Q: What does r2SCAN give for SrCu₃Si₂ in C2/m?
A: The shear modulus G is 43 GPa and the tensile modulus is 110 GPa.

Task: estimate the PBEsol result for BaRh2Si9 in C2/c.
Answer: shear modulus G 74 GPa and tensile modulus 185 GPa

Q: What does r2SCAN give for NdScO₃ in Pnma?
A: The shear modulus G is 88 GPa and the tensile modulus is 227 GPa.

Q: What does r²SCAN+rVV10 give for Rh3InSnSe2 in R-3m?
A: The shear modulus G is 62 GPa and the tensile modulus is 158 GPa.

Q: What does r2SCAN give for BaZnBi₂ in I4/mmm?
A: The shear modulus G is 21 GPa and the tensile modulus is 53 GPa.

Task: estimate the r2SCAN result for Ca₂₃Hf₄GeO₃₂ in Cm.
Answer: shear modulus G 69 GPa and tensile modulus 169 GPa

Q: What does r2SCAN give for Dy₃GaO₆ in Cmc2₁?
A: The shear modulus G is 70 GPa and the tensile modulus is 183 GPa.

Q: What does r2SCAN give for Ca₄PdCu₃ in Pmm2?
A: The shear modulus G is 22 GPa and the tensile modulus is 55 GPa.

Task: estimate the r²SCAN+rVV10 result for Sc2OsAu in Fm-3m.
Answer: shear modulus G 44 GPa and tensile modulus 121 GPa

Task: estimate the LDA result for Nb₂C in Pnma.
Answer: shear modulus G 122 GPa and tensile modulus 315 GPa

Task: estimate the r2SCAN result for NdMn4Si2 in P42/mnm.
Answer: shear modulus G 67 GPa and tensile modulus 158 GPa

Task: estimate the r2SCAN result for Mo₂RuB₂ in P4/mbm.
Answer: shear modulus G 153 GPa and tensile modulus 394 GPa